Calculated properties

r²SCAN+SOC gives negative charge carriers (e⁻) in 2H-AgGaO2 (remark: The undoped crystal's own electrons and holes change the coefficient by 10 μV/K or more up to 10¹⁸ per cm³ at 900 K, and the second set's often at heavier doping and lower temperature too. Those values hang on the gap, and on giving electrons and holes the same relaxation time. r2SCAN usually makes a gap too narrow. HSE06 gives these bands a gap of 2.05 eV) a Seebeck coefficient α for a doping density of 1e+18/cm³ at 300 K of -367 μV/K, a Seebeck coefficient α for a doping density of 1e+19/cm³ at 300 K of -180 μV/K and a Seebeck coefficient α for a doping density of 1e+20/cm³ at 300 K of -54 μV/K.

HSE06+SOC gives negative charge carriers (e⁻) in Cs4Mg3H10 (Cmce) a Seebeck coefficient α for a doping density of 1e+18/cm³ at 300 K of -480 μV/K, a Seebeck coefficient α for a doping density of 1e+19/cm³ at 300 K of -286 μV/K, a Seebeck coefficient α for a doping density of 1e+20/cm³ at 300 K of -121 μV/K and a Seebeck coefficient α for a doping density of 1e+21/cm³ at 300 K of -39 μV/K.

r²SCAN+SOC predicts that hole-type charge carriers in vacancy-ordered double perovskite Cs2TeBr6 (Fm-3m) has a Seebeck coefficient α for a doping density of 1e+18/cm³ at 300 K of 703 μV/K, a Seebeck coefficient α for a doping density of 1e+19/cm³ at 300 K of 504 μV/K, a Seebeck coefficient α for a doping density of 1e+20/cm³ at 300 K of 305 μV/K and a Seebeck coefficient α for a doping density of 1e+21/cm³ at 300 K of 100 μV/K.

r²SCAN+SOC gives electrons in Hg2Ge2As3P (C2) (remark: The undoped crystal's own electrons and holes change the coefficient by 10 μV/K or more up to 10¹⁸ per cm³ at 300 K, up to 10¹⁹ at 600 K and up to 10¹⁹ at 900 K, and the second set's often at heavier doping and lower temperature too. Those values hang on the gap, and on giving electrons and holes the same relaxation time. r2SCAN usually makes a gap too narrow. HSE06 gives these bands a gap of 0.04 eV) a Seebeck coefficient α for a doping density of 1e+18/cm³ at 300 K of -93 μV/K, a Seebeck coefficient α for a doping density of 1e+19/cm³ at 300 K of -44 μV/K and a Seebeck coefficient α for a doping density of 1e+20/cm³ at 300 K of -55 μV/K.

r²SCAN+SOC gives negative charge carriers (e⁻) in B2 PbS (remark: The undoped crystal's own electrons and holes change the coefficient by 10 μV/K or more up to 10²¹ per cm³ at 300 K, up to 10²¹ at 600 K and up to 10²¹ at 900 K, and the second set's often at heavier doping and lower temperature too. Those values, of which some even have their sign reversed, hang on the overlap, and on giving electrons and holes the same relaxation time. r2SCAN can close a real gap. HSE06 gives these bands no gap) a Seebeck coefficient α for a doping density of 1e+18/cm³ at 300 K of 45 μV/K, a Seebeck coefficient α for a doping density of 1e+19/cm³ at 300 K of 45 μV/K, a Seebeck coefficient α for a doping density of 1e+20/cm³ at 300 K of 45 μV/K and a Seebeck coefficient α for a doping density of 1e+21/cm³ at 300 K of 16 μV/K.

HSE06+SOC predicts that hole-type charge carriers in Al2S3 (R-3c) has a Seebeck coefficient α for a doping density of 1e+18/cm³ at 300 K of 610 μV/K, a Seebeck coefficient α for a doping density of 1e+19/cm³ at 300 K of 412 μV/K, a Seebeck coefficient α for a doping density of 1e+20/cm³ at 300 K of 220 μV/K and a Seebeck coefficient α for a doping density of 1e+21/cm³ at 300 K of 72 μV/K.

r²SCAN+SOC gives electrons in BaAs2F8 (C2/m) a Seebeck coefficient α for a doping density of 1e+18/cm³ at 300 K of -642 μV/K, a Seebeck coefficient α for a doping density of 1e+19/cm³ at 300 K of -444 μV/K, a Seebeck coefficient α for a doping density of 1e+20/cm³ at 300 K of -251 μV/K and a Seebeck coefficient α for a doping density of 1e+21/cm³ at 300 K of -82 μV/K.

r²SCAN+SOC gives negative charge carriers (e⁻) in Cu2HfS3 (P21/m) (remark: The undoped crystal's own electrons and holes change the coefficient by 10 μV/K or more up to 10¹⁸ per cm³ at 600 K and up to 10¹⁹ at 900 K, and the second set's often at heavier doping and lower temperature too. Those values hang on the gap, and on giving electrons and holes the same relaxation time. r2SCAN usually makes a gap too narrow. HSE06 gives these bands a gap of 1.40 eV) a Seebeck coefficient α for a doping density of 1e+18/cm³ at 300 K of -613 μV/K, a Seebeck coefficient α for a doping density of 1e+19/cm³ at 300 K of -415 μV/K, a Seebeck coefficient α for a doping density of 1e+20/cm³ at 300 K of -223 μV/K and a Seebeck coefficient α for a doping density of 1e+21/cm³ at 300 K of -39 μV/K.

r²SCAN+SOC gives holes in Bi2WO6 (Aea2) a Seebeck coefficient α for a doping density of 1e+18/cm³ at 300 K of 679 μV/K, a Seebeck coefficient α for a doping density of 1e+19/cm³ at 300 K of 481 μV/K, a Seebeck coefficient α for a doping density of 1e+20/cm³ at 300 K of 286 μV/K and a Seebeck coefficient α for a doping density of 1e+21/cm³ at 300 K of 114 μV/K.

r²SCAN+SOC predicts that negative charge carriers (e⁻) in Tl2HgSiSe4 (I-42m) (remark: The undoped crystal's own electrons and holes change the coefficient by 10 μV/K or more up to 10¹⁸ per cm³ at 900 K, and the second set's often at heavier doping and lower temperature too. Those values hang on the gap, and on giving electrons and holes the same relaxation time. r2SCAN usually makes a gap too narrow. HSE06 gives these bands a gap of 1.10 eV) has a Seebeck coefficient α for a doping density of 1e+18/cm³ at 300 K of -430 μV/K, a Seebeck coefficient α for a doping density of 1e+19/cm³ at 300 K of -239 μV/K, a Seebeck coefficient α for a doping density of 1e+20/cm³ at 300 K of -95 μV/K and a Seebeck coefficient α for a doping density of 1e+21/cm³ at 300 K of -23 μV/K.

HSE06+SOC gives negative charge carriers (e⁻) in ordered Hg0.5Cd0.5Te (Cm) a Seebeck coefficient α for a doping density of 1e+18/cm³ at 300 K of -128 μV/K and a Seebeck coefficient α for a doping density of 1e+19/cm³ at 300 K of -42 μV/K.

r²SCAN+SOC gives hole-type charge carriers in scheelite-type PrAsO4 (remark: The holes are so heavy that they may hop rather than move in bands, which the calculation assumes) a Seebeck coefficient α for a doping density of 1e+18/cm³ at 300 K of 784 μV/K, a Seebeck coefficient α for a doping density of 1e+19/cm³ at 300 K of 585 μV/K, a Seebeck coefficient α for a doping density of 1e+20/cm³ at 300 K of 388 μV/K and a Seebeck coefficient α for a doping density of 1e+21/cm³ at 300 K of 198 μV/K.

r²SCAN+SOC predicts that negative charge carriers (e⁻) in Ta3Ga2 (P4/mbm) (remark: The undoped crystal's own electrons and holes change the coefficient by 10 μV/K or more up to 10²¹ per cm³ at 300 K, up to 10²¹ at 600 K and up to 10²¹ at 900 K, and the second set's often at heavier doping and lower temperature too. Those values, of which some even have their sign reversed, hang on the overlap, and on giving electrons and holes the same relaxation time. HSE06 gives these bands no gap) has a Seebeck coefficient α for a doping density of 1e+18/cm³ at 300 K of 8 μV/K, a Seebeck coefficient α for a doping density of 1e+19/cm³ at 300 K of 8 μV/K, a Seebeck coefficient α for a doping density of 1e+20/cm³ at 300 K of 8 μV/K and a Seebeck coefficient α for a doping density of 1e+21/cm³ at 300 K of 10 μV/K.

r²SCAN+SOC predicts that negative charge carriers (e⁻) in Cu2HgSnTe3S (Cm) (remark: The undoped crystal's own electrons and holes change the coefficient by 10 μV/K or more up to 10¹⁹ per cm³ at 300 K, up to 10¹⁹ at 600 K and up to 10²⁰ at 900 K, and the second set's often at heavier doping and lower temperature too. Those values, of which some even have their sign reversed, hang on the overlap, and on giving electrons and holes the same relaxation time. r2SCAN can close a real gap. HSE06 gives these bands a gap of 0.25 eV) has a Seebeck coefficient α for a doping density of 1e+18/cm³ at 300 K of 2 μV/K, a Seebeck coefficient α for a doping density of 1e+19/cm³ at 300 K of -7 μV/K and a Seebeck coefficient α for a doping density of 1e+20/cm³ at 300 K of -43 μV/K.

r²SCAN+SOC predicts that hole-type charge carriers in Ge3Sb4O12 (I-43d) has a Seebeck coefficient α for a doping density of 1e+18/cm³ at 300 K of 685 μV/K, a Seebeck coefficient α for a doping density of 1e+19/cm³ at 300 K of 487 μV/K, a Seebeck coefficient α for a doping density of 1e+20/cm³ at 300 K of 290 μV/K and a Seebeck coefficient α for a doping density of 1e+21/cm³ at 300 K of 103 μV/K.

r²SCAN+SOC predicts that holes in K2Na(NH2)3 (P42/m) (remark: The holes are so heavy that they may hop rather than move in bands, which the calculation assumes) has a Seebeck coefficient α for a doping density of 1e+18/cm³ at 300 K of 726 μV/K, a Seebeck coefficient α for a doping density of 1e+19/cm³ at 300 K of 528 μV/K, a Seebeck coefficient α for a doping density of 1e+20/cm³ at 300 K of 329 μV/K and a Seebeck coefficient α for a doping density of 1e+21/cm³ at 300 K of 132 μV/K.

HSE06+SOC predicts that hole-type charge carriers in Bi3O4F (R-3m) has a Seebeck coefficient α for a doping density of 1e+18/cm³ at 300 K of 725 μV/K, a Seebeck coefficient α for a doping density of 1e+19/cm³ at 300 K of 527 μV/K, a Seebeck coefficient α for a doping density of 1e+20/cm³ at 300 K of 331 μV/K and a Seebeck coefficient α for a doping density of 1e+21/cm³ at 300 K of 149 μV/K.

r²SCAN+SOC gives hole-type charge carriers in Sr7Hf(BO3)6 (R-3) (remark: The holes are so heavy that they may hop rather than move in bands, which the calculation assumes) a Seebeck coefficient α for a doping density of 1e+18/cm³ at 300 K of 765 μV/K, a Seebeck coefficient α for a doping density of 1e+19/cm³ at 300 K of 567 μV/K, a Seebeck coefficient α for a doping density of 1e+20/cm³ at 300 K of 368 μV/K and a Seebeck coefficient α for a doping density of 1e+21/cm³ at 300 K of 164 μV/K.

HSE06+SOC gives negative charge carriers (e⁻) in SrNbO2N (Ima2) a Seebeck coefficient α for a doping density of 1e+18/cm³ at 300 K of -461 μV/K, a Seebeck coefficient α for a doping density of 1e+19/cm³ at 300 K of -268 μV/K, a Seebeck coefficient α for a doping density of 1e+20/cm³ at 300 K of -108 μV/K and a Seebeck coefficient α for a doping density of 1e+21/cm³ at 300 K of -23 μV/K.

r²SCAN+SOC gives hole-type charge carriers in Sr2Ti6O11N2 (Cm) (remark: The holes are so heavy that they may hop rather than move in bands, which the calculation assumes) a Seebeck coefficient α for a doping density of 1e+18/cm³ at 300 K of 702 μV/K, a Seebeck coefficient α for a doping density of 1e+19/cm³ at 300 K of 503 μV/K, a Seebeck coefficient α for a doping density of 1e+20/cm³ at 300 K of 305 μV/K and a Seebeck coefficient α for a doping density of 1e+21/cm³ at 300 K of 106 μV/K.

r²SCAN+SOC gives negative charge carriers (e⁻) in CuSnIrS4 (Imma) (remark: The undoped crystal's own electrons and holes change the coefficient by 10 μV/K or more up to 10¹⁸ per cm³ at 900 K, and the second set's often at heavier doping and lower temperature too. Those values hang on the gap, and on giving electrons and holes the same relaxation time. r2SCAN usually makes a gap too narrow. HSE06 gives these bands a gap of 1.54 eV) a Seebeck coefficient α for a doping density of 1e+18/cm³ at 300 K of -401 μV/K, a Seebeck coefficient α for a doping density of 1e+19/cm³ at 300 K of -211 μV/K, a Seebeck coefficient α for a doping density of 1e+20/cm³ at 300 K of -72 μV/K and a Seebeck coefficient α for a doping density of 1e+21/cm³ at 300 K of -46 μV/K.

r²SCAN+SOC predicts that electrons in NaAlSi3O8 (P-1) has a Seebeck coefficient α for a doping density of 1e+18/cm³ at 300 K of -402 μV/K, a Seebeck coefficient α for a doping density of 1e+19/cm³ at 300 K of -212 μV/K and a Seebeck coefficient α for a doping density of 1e+20/cm³ at 300 K of -68 μV/K.

HSE06+SOC gives negative charge carriers (e⁻) in Ge2ON2 (Cmc21) a Seebeck coefficient α for a doping density of 1e+18/cm³ at 300 K of -350 μV/K, a Seebeck coefficient α for a doping density of 1e+19/cm³ at 300 K of -166 μV/K and a Seebeck coefficient α for a doping density of 1e+20/cm³ at 300 K of -47 μV/K.

HSE06+SOC predicts that hole-type charge carriers in Sb2TeS2 (R-3m) has a Seebeck coefficient α for a doping density of 1e+18/cm³ at 300 K of 598 μV/K, a Seebeck coefficient α for a doping density of 1e+19/cm³ at 300 K of 401 μV/K, a Seebeck coefficient α for a doping density of 1e+20/cm³ at 300 K of 218 μV/K and a Seebeck coefficient α for a doping density of 1e+21/cm³ at 300 K of 86 μV/K.

r²SCAN+SOC gives electrons in YZnF5 (C2/c) a Seebeck coefficient α for a doping density of 1e+18/cm³ at 300 K of -424 μV/K, a Seebeck coefficient α for a doping density of 1e+19/cm³ at 300 K of -232 μV/K and a Seebeck coefficient α for a doping density of 1e+20/cm³ at 300 K of -79 μV/K.

HSE06+SOC gives negative charge carriers (e⁻) in C6H6CdN4O4 (P-1) (remark: The electrons are so heavy that they may hop rather than move in bands, which the calculation assumes) a Seebeck coefficient α for a doping density of 1e+18/cm³ at 300 K of -700 μV/K, a Seebeck coefficient α for a doping density of 1e+19/cm³ at 300 K of -502 μV/K, a Seebeck coefficient α for a doping density of 1e+20/cm³ at 300 K of -303 μV/K and a Seebeck coefficient α for a doping density of 1e+21/cm³ at 300 K of -100 μV/K.

r²SCAN+SOC predicts that hole-type charge carriers in C12H12CdN12 (P-1) (remark: The holes are so heavy that they may hop rather than move in bands, which the calculation assumes) has a Seebeck coefficient α for a doping density of 1e+18/cm³ at 300 K of 733 μV/K, a Seebeck coefficient α for a doping density of 1e+19/cm³ at 300 K of 534 μV/K, a Seebeck coefficient α for a doping density of 1e+20/cm³ at 300 K of 335 μV/K and a Seebeck coefficient α for a doping density of 1e+21/cm³ at 300 K of 132 μV/K.

r²SCAN+SOC predicts that negative charge carriers (e⁻) in Sr2MgP2 (Cmc21) has a Seebeck coefficient α for a doping density of 1e+18/cm³ at 300 K of -406 μV/K, a Seebeck coefficient α for a doping density of 1e+19/cm³ at 300 K of -215 μV/K, a Seebeck coefficient α for a doping density of 1e+20/cm³ at 300 K of -71 μV/K and a Seebeck coefficient α for a doping density of 1e+21/cm³ at 300 K of -34 μV/K.

r²SCAN+SOC predicts that hole-type charge carriers in V2O5 (Cmcm) (remark: The holes are so heavy that they may hop rather than move in bands, which the calculation assumes) has a Seebeck coefficient α for a doping density of 1e+18/cm³ at 300 K of 811 μV/K, a Seebeck coefficient α for a doping density of 1e+19/cm³ at 300 K of 613 μV/K, a Seebeck coefficient α for a doping density of 1e+20/cm³ at 300 K of 414 μV/K and a Seebeck coefficient α for a doping density of 1e+21/cm³ at 300 K of 216 μV/K.

r²SCAN+SOC gives hole-type charge carriers in Rb2Mg(H2P2O7)2·2H2O (P-1) (remark: The holes are so heavy that they may hop rather than move in bands, which the calculation assumes) a Seebeck coefficient α for a doping density of 1e+18/cm³ at 300 K of 782 μV/K, a Seebeck coefficient α for a doping density of 1e+19/cm³ at 300 K of 583 μV/K, a Seebeck coefficient α for a doping density of 1e+20/cm³ at 300 K of 385 μV/K and a Seebeck coefficient α for a doping density of 1e+21/cm³ at 300 K of 184 μV/K.

HSE06+SOC gives electrons in C4H7InO5 (Cmcm) a Seebeck coefficient α for a doping density of 1e+18/cm³ at 300 K of -465 μV/K, a Seebeck coefficient α for a doping density of 1e+19/cm³ at 300 K of -270 μV/K, a Seebeck coefficient α for a doping density of 1e+20/cm³ at 300 K of -104 μV/K and a Seebeck coefficient α for a doping density of 1e+21/cm³ at 300 K of -24 μV/K.

r²SCAN+SOC predicts that negative charge carriers (e⁻) in zinc-blende ZnPo (remark: The undoped crystal's own electrons and holes change the coefficient by 10 μV/K or more up to 10¹⁸ per cm³ at 300 K, up to 10¹⁸ at 600 K and up to 10¹⁹ at 900 K, and the second set's often at heavier doping and lower temperature too. Those values hang on the gap, and on giving electrons and holes the same relaxation time. r2SCAN can close a real gap. HSE06 gives these bands no gap) has a Seebeck coefficient α for a doping density of 1e+18/cm³ at 300 K of -85 μV/K and a Seebeck coefficient α for a doping density of 1e+19/cm³ at 300 K of -49 μV/K.